Computed values

## Sn8Sb3 (R-3m)
r²SCAN+rVV10 results
Drude plasma frequency: 7.36 eV
rms band velocity at the Fermi level: 10.9 ×10⁵ m/s
ρ0 × λ: 10.6 ×10⁻¹⁶ Ω m²
lowest free-carrier plasma energy: 7.26 eV
largest intraband plasma frequency: 7.40 eV
ρλ along the most favorable axis: 10.5 ×10⁻¹⁶ Ω m²

## C12H9I2N3Pb (Cc)
r²SCAN+rVV10 shifted to the HSE06 gap results
long-wavelength refractive index: 2.11
high-frequency relative permittivity: 4.45
n(589 nm): 2.29
birefringence Δn at long wavelengths: 0.374
optical anisotropy Δn (589 nm): 0.517
photon energy at which the direct absorption coefficient reaches 1 μm⁻¹: 2.53 eV

## Sc2CuIn (P4/mmm)
r2SCAN results
real part ε1 of the complex permittivity for 633 nm light: 2.3
ε2 at 633 nm: 17

## Y4RhIn3 (P4/mmm)
r2SCAN results
Im ε_inter at ħω = 3 eV: 12
Im ε_inter at ħω = 5 eV: 8.8

## Ti2CrCoIr2Ga2 (P-4m2)
r2SCAN results
CIELAB lightness L*: 76
redness (a*): 0.00
b* value: -2
CIELAB chroma: 2

## Rb2CoO3 (Cmce)
r²SCAN+U shifted to the HSE06 gap results
photon energy at which the direct absorption coefficient reaches 1 μm⁻¹: 3.11 eV
computed onset–gap separation (E_onset − E_gap): 0.02 eV
photon energy at which the direct absorption coefficient reaches 10 μm⁻¹: 3.14 eV
589 nm absorption coefficient due to k-conserving transitions: 0.00 per μm
ideal solar cell efficiency for a 0.5 μm thick absorber with direct absorption only: 3.3 %

## C12H17ClO3 (P-1)
r²SCAN+rVV10 results
DOS effective mass md* of the conduction band: 12 mₑ
effective conduction band density of states (300 K): 1e+21 cm^-3
gap to the next-higher conduction band: 0.00 eV
effective mass of holes: 30 mₑ
DOS effective mass m*_DOS (holes): 19 mₑ
effective density of states in the valence band at room temperature: 2.1e+21 cm^-3

## TiNb (P4/nmm)
r2SCAN results
bulk resistivity times mean free path along the axis where the product is largest: 8.82 ×10⁻¹⁶ Ω m²

## CuCo2Cr6Se12 (C2/m)
r2SCAN results
atomic volume: 19.1 Å^3/atom

## LaPt2Sb2 (P4/nmm)
r2SCAN results
formation enthalpy: -0.98 eV atom⁻¹

## Dy2NiAs2 (P63/mmc)
r2SCAN results
mean Dy Bader volume: 16.4 Å^3
mean Ni Bader volume: 15.1 Å^3
mean As Bader volume: 27.1 Å^3

## CuGeTeO6 (C2/c)
r²SCAN+U results
Weiss temperature: -8.4 K